Simulation summary

tetragonal ordered Ba₀.₅Sr₀.₅Zn (P4/mmm), neutral Sr on the Ba site (SrBa), cell size N_atoms = 32 | HSE06 | mean density of states in a window of roughly ±0.4 eV centred on E_F 0.662 states/eV per atom
rhombohedral LiInSe₂ (LISe) (R-3m), (10-10)-oriented surface, thickness t = 5.6 Å | LDA | IP 4.9 eV